Computed values

| formula | symmetry | method | remark | result |
|---|---|---|---|---|
| BaGa2O3S | Imm2 | r2SCAN | signs depend on the cell's orientation | piezoelectric stress coefficient (e15) -0.01 C/m²; piezoelectric stress coefficient (e24) -0.17 C/m²; piezoelectric stress coefficient (e31) -0.32 C/m²; piezoelectric stress coefficient (e32) -0.06 C/m²; piezoelectric stress coefficient (e33) 0.25 C/m² |
| W<sub>2</sub>Mn<sub>2</sub>LaSr<sub>3</sub>O<sub>12</sub> | P1 | r²SCAN+U and HSE06 | signs depend on the cell's orientation | piezoelectric stress coefficient (e21) -0.21 C/m²; piezoelectric stress coefficient (e22) -0.18 C/m²; piezoelectric stress coefficient (e23) -0.17 C/m²; piezoelectric stress coefficient (e24) 0.14 C/m²; piezoelectric stress coefficient (e25) 0.02 C/m²; piezoelectric stress coefficient (e26) 0.05 C/m² |
| TlSbP<sub>2</sub>Se<sub>6</sub> | P2<sub>1</sub> | r²SCAN+rVV10 and r²SCAN | signs depend on the cell's orientation | piezoelectric stress coefficient (e14) 0.12 C/m²; piezoelectric stress coefficient (e16) -0.18 C/m²; piezoelectric stress coefficient (e21) -0.24 C/m²; piezoelectric stress coefficient (e22) -0.40 C/m²; piezoelectric stress coefficient (e23) -0.17 C/m²; piezoelectric stress coefficient (e25) 0.06 C/m² |
| Mg<sub>2</sub>AsO<sub>4</sub>F | Cc | r2SCAN | signs depend on the cell's orientation | piezoelectric stress coefficient (e31) -0.29 C/m²; piezoelectric stress coefficient (e32) -0.12 C/m²; piezoelectric stress coefficient (e33) 0.01 C/m²; piezoelectric stress coefficient (e35) 0.13 C/m² |
| Fe<sub>2</sub>BaSe<sub>3</sub> | Pm | r²SCAN+rVV10 and PBEsol+U | signs depend on the cell's orientation | piezoelectric stress coefficient (e11) 0.32 C/m²; piezoelectric stress coefficient (e12) 0.07 C/m²; piezoelectric stress coefficient (e13) 0.01 C/m²; piezoelectric stress coefficient (e15) 0.07 C/m²; piezoelectric stress coefficient (e24) -0.10 C/m²; piezoelectric stress coefficient (e26) 0.06 C/m² |
| Sr2FeAl3O8 | P21 | r²SCAN+U and HSE06 | signs depend on the cell's orientation | piezoelectric stress coefficient (e34) 0.02 C/m²; piezoelectric stress coefficient (e36) -0.11 C/m² |
| Ga<sub>2</sub>Mg<sub>2</sub>BaN<sub>4</sub> | Cm | r2SCAN | signs depend on the cell's orientation | piezoelectric stress coefficient (e31) 0.09 C/m²; piezoelectric stress coefficient (e32) -0.37 C/m²; piezoelectric stress coefficient (e33) 0.23 C/m²; piezoelectric stress coefficient (e35) 0.00 C/m² |
| Y<sub>5</sub>La<sub>3</sub>O<sub>12</sub> | P1 | r2SCAN | signs depend on the cell's orientation | piezoelectric stress coefficient (e11) 0.06 C/m²; piezoelectric stress coefficient (e12) 0.06 C/m²; piezoelectric stress coefficient (e13) 0.09 C/m²; piezoelectric stress coefficient (e14) 0.00 C/m²; piezoelectric stress coefficient (e15) 0.00 C/m²; piezoelectric stress coefficient (e16) 0.01 C/m² |
| GeTeSe | P1 | r²SCAN+rVV10 and r²SCAN | signs depend on the cell's orientation | piezoelectric stress coefficient (e31) 0.03 C/m²; piezoelectric stress coefficient (e32) -0.09 C/m²; piezoelectric stress coefficient (e33) 0.03 C/m²; piezoelectric stress coefficient (e34) -0.12 C/m²; piezoelectric stress coefficient (e35) -0.06 C/m²; piezoelectric stress coefficient (e36) 0.01 C/m² |
| trigonal EuIr₂P₂ | P3₂21, trigonal | r²SCAN and PBEsol+U | signs depend on the cell's orientation | piezoelectric stress coefficient (e11) 0.87 C/m²; piezoelectric stress coefficient (e14) -0.64 C/m² |
| V<sub>2</sub>Ba<sub>3</sub>S<sub>7</sub> | P6<sub>3</sub> | r²SCAN+rVV10 and PBEsol+U | signs depend on the cell's orientation | piezoelectric stress coefficient (e14) 0.00 C/m²; piezoelectric stress coefficient (e15) -0.08 C/m²; piezoelectric stress coefficient (e31) -0.28 C/m²; piezoelectric stress coefficient (e33) 0.23 C/m² |
| Ca<sub>4</sub>YO<sub>10</sub>B<sub>3</sub> | Cm | r2SCAN | signs depend on the cell's orientation | piezoelectric stress coefficient (e31) 0.38 C/m²; piezoelectric stress coefficient (e32) 0.52 C/m²; piezoelectric stress coefficient (e33) -0.14 C/m²; piezoelectric stress coefficient (e35) -0.08 C/m² |
| Mn2VO3(PO4) | Cm | r²SCAN+U and HSE06 | signs depend on the cell's orientation | piezoelectric stress coefficient (e11) 2.07 C/m²; piezoelectric stress coefficient (e12) 0.06 C/m²; piezoelectric stress coefficient (e13) 0.11 C/m²; piezoelectric stress coefficient (e15) -0.38 C/m²; piezoelectric stress coefficient (e24) -0.12 C/m²; piezoelectric stress coefficient (e26) -0.02 C/m² |
| V<sub>2</sub>MgO<sub>2</sub>F<sub>6</sub> | P1 | r²SCAN+U and HSE06 | signs depend on the cell's orientation | piezoelectric stress coefficient (e21) 0.15 C/m²; piezoelectric stress coefficient (e22) 0.12 C/m²; piezoelectric stress coefficient (e23) 0.00 C/m²; piezoelectric stress coefficient (e24) 0.00 C/m²; piezoelectric stress coefficient (e25) -0.20 C/m²; piezoelectric stress coefficient (e26) -0.62 C/m² |
| Cd<sub>2</sub>OS | Cm | r2SCAN | signs depend on the cell's orientation | piezoelectric stress coefficient (e31) 0.29 C/m²; piezoelectric stress coefficient (e32) -0.67 C/m²; piezoelectric stress coefficient (e33) 0.08 C/m²; piezoelectric stress coefficient (e35) -0.39 C/m² |
| TaCu<sub>3</sub>Te<sub>3</sub>Se | R3m | r²SCAN+rVV10 and r²SCAN | signs depend on the cell's orientation | piezoelectric stress coefficient (e15) 0.08 C/m²; piezoelectric stress coefficient (e22) 0.06 C/m²; piezoelectric stress coefficient (e31) 0.02 C/m²; piezoelectric stress coefficient (e33) -0.18 C/m² |
| GaP<sub>3</sub>O<sub>9</sub> | Cc | r2SCAN | signs depend on the cell's orientation | piezoelectric stress coefficient (e31) 0.02 C/m²; piezoelectric stress coefficient (e32) -0.06 C/m²; piezoelectric stress coefficient (e33) 0.10 C/m²; piezoelectric stress coefficient (e35) 0.08 C/m² |
| AlGaMgTeSe<sub>3</sub> | P1 | r²SCAN+rVV10 and r²SCAN | signs depend on the cell's orientation | piezoelectric stress coefficient (e21) 0.02 C/m²; piezoelectric stress coefficient (e22) 0.01 C/m²; piezoelectric stress coefficient (e23) 0.02 C/m²; piezoelectric stress coefficient (e24) -0.03 C/m²; piezoelectric stress coefficient (e25) -0.12 C/m²; piezoelectric stress coefficient (e26) 0.01 C/m² |
| ordered Ba<sub>0.5</sub>Sr<sub>1.5</sub>Ge | Pmc2<sub>1</sub> | r2SCAN | signs depend on the cell's orientation | piezoelectric stress coefficient (e15) 0.30 C/m²; piezoelectric stress coefficient (e24) -0.07 C/m²; piezoelectric stress coefficient (e31) 0.07 C/m²; piezoelectric stress coefficient (e32) -0.20 C/m²; piezoelectric stress coefficient (e33) 0.23 C/m² |
| NbSb3(PO4)6 | R3 | r2SCAN | signs depend on the cell's orientation | piezoelectric stress coefficient (e11) -0.15 C/m²; piezoelectric stress coefficient (e14) 0.01 C/m²; piezoelectric stress coefficient (e15) -0.14 C/m²; piezoelectric stress coefficient (e22) 0.33 C/m²; piezoelectric stress coefficient (e31) 0.09 C/m²; piezoelectric stress coefficient (e33) 0.04 C/m² |
| W<sub>2</sub>ZnCuO<sub>8</sub> | P1 | r²SCAN and HSE06 | signs depend on the cell's orientation | piezoelectric stress coefficient (e31) -0.57 C/m²; piezoelectric stress coefficient (e32) -0.02 C/m²; piezoelectric stress coefficient (e33) -0.32 C/m²; piezoelectric stress coefficient (e34) -0.37 C/m²; piezoelectric stress coefficient (e35) -0.34 C/m²; piezoelectric stress coefficient (e36) -0.42 C/m² |
| AlGaS<sub>3</sub> | Cc | r2SCAN | signs depend on the cell's orientation | piezoelectric stress coefficient (e31) 0.09 C/m²; piezoelectric stress coefficient (e32) 0.20 C/m²; piezoelectric stress coefficient (e33) 0.05 C/m²; piezoelectric stress coefficient (e35) 0.11 C/m² |
| RuRhSr<sub>2</sub>O<sub>8</sub> | P1 | r²SCAN and HSE06 | signs depend on the cell's orientation | piezoelectric stress coefficient (e31) -0.08 C/m²; piezoelectric stress coefficient (e32) 0.06 C/m²; piezoelectric stress coefficient (e33) -0.10 C/m²; piezoelectric stress coefficient (e34) 0.00 C/m²; piezoelectric stress coefficient (e35) -0.01 C/m²; piezoelectric stress coefficient (e36) -0.09 C/m² |
| BeZn<sub>3</sub>Se<sub>4</sub> | P-43m | r2SCAN | signs depend on the cell's orientation | piezoelectric stress coefficient (e14) -0.04 C/m² |
| ZnIn2Te4 | I-42m | r²SCAN+rVV10 and r²SCAN | signs depend on the cell's orientation | piezoelectric stress coefficient (e14) -0.14 C/m²; piezoelectric stress coefficient (e36) -0.18 C/m² |
| Ru<sub>3</sub>Sr<sub>6</sub>O<sub>14</sub> | P3 | PBEsol+U | signs depend on the cell's orientation | piezoelectric stress coefficient (e11) 0.00 C/m²; piezoelectric stress coefficient (e14) -0.06 C/m²; piezoelectric stress coefficient (e15) 0.00 C/m²; piezoelectric stress coefficient (e22) -0.11 C/m²; piezoelectric stress coefficient (e31) -0.17 C/m²; piezoelectric stress coefficient (e33) 0.94 C/m² |
| Ca2CdAs2 | Cmc21 | r²SCAN+rVV10 and r²SCAN | signs depend on the cell's orientation | piezoelectric stress coefficient (e15) 0.05 C/m²; piezoelectric stress coefficient (e24) -0.20 C/m²; piezoelectric stress coefficient (e31) 0.14 C/m²; piezoelectric stress coefficient (e32) -0.55 C/m²; piezoelectric stress coefficient (e33) 0.87 C/m² |
| Ga<sub>2</sub>Zn<sub>2</sub>O<sub>5</sub> | R3m | r2SCAN | signs depend on the cell's orientation | piezoelectric stress coefficient (e15) -0.03 C/m²; piezoelectric stress coefficient (e22) 0.18 C/m²; piezoelectric stress coefficient (e31) -0.03 C/m²; piezoelectric stress coefficient (e33) 0.03 C/m² |
| ordered CuBSe<sub>1.5</sub>S<sub>0.5</sub> | C2 | r2SCAN | signs depend on the cell's orientation | piezoelectric stress coefficient (e34) -0.08 C/m²; piezoelectric stress coefficient (e36) -0.01 C/m² |
| Cu2ZnSnSeS3 | P1 | r2SCAN | signs depend on the cell's orientation | piezoelectric stress coefficient (e21) -0.06 C/m²; piezoelectric stress coefficient (e22) -0.02 C/m²; piezoelectric stress coefficient (e23) -0.03 C/m²; piezoelectric stress coefficient (e24) 0.05 C/m²; piezoelectric stress coefficient (e25) 0.14 C/m²; piezoelectric stress coefficient (e26) -0.01 C/m² |
| Zr2TiPt4Sb4 | I-42m | r2SCAN | signs depend on the cell's orientation | piezoelectric stress coefficient (e14) -0.09 C/m²; piezoelectric stress coefficient (e36) -0.04 C/m² |
| AlYO<sub>3</sub> | Pmc2<sub>1</sub> | r2SCAN | signs depend on the cell's orientation | piezoelectric stress coefficient (e15) 0.42 C/m²; piezoelectric stress coefficient (e24) 0.83 C/m²; piezoelectric stress coefficient (e31) -0.16 C/m²; piezoelectric stress coefficient (e32) 0.90 C/m²; piezoelectric stress coefficient (e33) 2.64 C/m² |